Crystal & Symmetry & System & Theory & Result \\
\hline
FeMn₃Ni₃ & R3m & under uniaxial strain of +1.6% in the [0001] direction & PET-MAD-S 1.6 (machine-learned potential) & strain energy per atom 3.630 meV atom⁻¹; uniaxial tensile stress (negative in compression) 6.862 GPa \\
delafossite LaCuO₂ & - & biaxially strained by +1.6% in the (10-10) plane, cell otherwise fixed & PET-OMat-S (machine-learned potential) & strain energy per atom 6.859 meV atom⁻¹; mean in-plane stress (negative in compression) 3.621 GPa \\
CaC2 & I4/mmm & -1.2% biaxial strain in the (110) plane & PET-OMAD-S (machine-learned potential) & strain energy per atom 2.689 meV atom⁻¹; mean in-plane stress (negative in compression) -2.455 GPa \\
Hg3Be5S7Se & P3m1 & +2.4% biaxial strain in the (10-10) plane, other dimensions held & PET-MAD-S 1.6+D3(BJ) (machine-learned potential) & strain energy per atom 12.07 meV atom⁻¹; mean in-plane stress (negative in compression) 4.195 GPa \\